Calculated properties

C8H10BrN3O2 (Cc, monoclinic)
functional: r2SCAN+rVV10
E_f: -0.30 eV/atom

In2BaSb4 (Pnma, orthorhombic)
functional: r2SCAN+rVV10
E_f: -0.50 eV/atom

ZnCu6Si (P-6m2, hexagonal)
functional: r2SCAN
E_f: -0.07 eV/atom

Ti4Cu3BaO12 (Im-3, cubic)
functional: r2SCAN
E_f: -2.51 eV/atom

GaCrVC (P-3m1, trigonal)
functional: r2SCAN
E_f: -0.33 eV/atom

Na3FeAsO7B (P2_1/m, monoclinic)
functional: r2SCAN+U
E_f: -2.02 eV/atom

AlSc2YO (P4/mmm, tetragonal)
functional: r2SCAN
E_f: -1.51 eV/atom

CsRb2VO4 (Pmn21)
functional: r2SCAN
E_f: -2.31 eV/atom

AlSc5Sb2 (I4/mcm, tetragonal)
functional: r2SCAN
E_f: -0.80 eV/atom

Y3Pt2Ag (Cmmm)
functional: r2SCAN
E_f: -0.97 eV/atom

YLiGe2O6 (C2/c, monoclinic)
functional: r2SCAN
E_f: -2.44 eV/atom

Sc2RhZn (Pmma)
functional: r2SCAN
E_f: -0.73 eV/atom